Computed values

bare Ru(0001), band of the in-plane vibration of H bonded to three Ru (mixed with the bend of NH bonded to three Ru; 2 modes per cell) at the reacting site after the step NH2* → NH* + H* (earlier: NH2 is adsorbed alone), 1.0 nm² cell by r²SCAN+rVV10 (remark: such values missed their lab check in r2SCAN+rVV10; the product may have lower forms) => lowest harmonic frequency in the band 720 1/cm, max. harmonic freq. in the band 743 1/cm
hydroxylated α-cristobalite SiO2(101) (single silanols, 4.9 OH/nm²), band of the Si-O stretch of OH bonded to Si (mixed with the bend of OH bonded to Si; motion of the slab's own bonds; 5 modes per cell) at the reacting site before the step O-H* + Ru(EtCp)(dmpd) → O-Ru(dmpd)* + EtCpH (dmpd = 2,4-dimethylpentadienyl), in-plane cell area of 1.6 nm² by r²SCAN+rVV10 (remark: such values missed their lab check in r2SCAN+rVV10) => lowest harmonic frequency in the band 891 1/cm, max. harmonic freq. in the band 957 1/cm
uncovered (111) face of copper, band of the bend of CH bonded to two C and Ru (mixed with the skeletal bend at CH bonded to two C and Cu; bend of CH bonded to two C and Cu; the 6th highest in wavenumber of 6 such; 6 modes per cell) at the reacting site after the step RuCp2 → Ru(C5H5)* + C5H5*, in-plane cell area of 0.9 nm² by r²SCAN+rVV10 (remark: such values missed their lab check in r2SCAN+rVV10; the product may have lower forms) => lowest harmonic frequency in the band 807 1/cm, max. harmonic freq. in the band 830 1/cm
β-Si3N4(0001) with surface densities of 6.0 nm⁻² for NH2 and 6.0 nm⁻² for NH, band of the antisymmetric N-H stretch of NH2 bonded to Hf (2 modes per cell) at the reacting site after the step N-Hf(NH2)(NMe2)2* + NH3 → N-Hf(NH2)2(NMe2)* + HNMe2 (earlier: Hf(NMe2)4 binds at N-H and loses NMe2 as HNMe2, then NH3 replaces the grafted group's NMe2 with NH2, releasing HNMe2), in-plane cell area of 1.5 nm² by r²SCAN+rVV10 (remark: such values missed their lab check in r2SCAN+rVV10; the product may have lower forms) => lowest harmonic frequency in the band 3567 1/cm, max. harmonic freq. in the band 3598 1/cm
amorphous InGaZnO4 surface with 6.9 OH groups per nm², band of the Si-O stretch of O bonded to Ga and Si (mixed with the Ga-O stretch of O bonded to Ga and Si; 2 modes per cell) at the reacting site after the step O-H* + O-SiMe2(NMe2)* → (O)2SiMe2* + HNMe2 (earlier: SiMe2(NMe2)2 binds at O-H and loses NMe2 as HNMe2), in-plane cell area of 1.2 nm² by r²SCAN+rVV10 (remark: such values missed their lab check in r2SCAN+rVV10; one small patch, and a learned potential made the glass; the product may have lower forms) => lowest harmonic frequency in the band 946 1/cm, max. harmonic freq. in the band 963 1/cm, harmonic wavenumber ν̃ probed by a surface-normal electric field 949 1/cm, harmonic wavenumber for an electric field parallel to the surface 956 1/cm
pristine AlN(10-10), band of the symmetric C-H stretch of CH3 bonded to N (6 modes per cell) at the reacting site after the step Hf(NMe2)4 → Hf(NMe2)3* + NMe2*, in-plane cell area of 0.9 nm² by r²SCAN+rVV10 (remark: the product may have lower forms) => lowest harmonic frequency in the band 2908 1/cm, max. harmonic freq. in the band 2977 1/cm, harmonic wavenumber ν̃ probed by a surface-normal electric field 2926 1/cm, harmonic wavenumber for an electric field parallel to the surface 2935 1/cm
hydroxylated α-Al2O3(0001), with 15.3 bridging OH per nm², band of the wag of CH2 bonded to C and Ru (mixed with the bend of OH bonded to two Al; 2 modes per cell) at the reacting site after the step Ru(dmbd)(CO)3 → Ru(dmbd)(CO)2* + CO (dmbd = 2,3-dimethylbutadiene), 1.4 nm² cell by r²SCAN+rVV10 (remark: such values missed their lab check in r2SCAN+rVV10; the product may have lower forms) => lowest harmonic frequency in the band 939 1/cm, max. harmonic freq. in the band 966 1/cm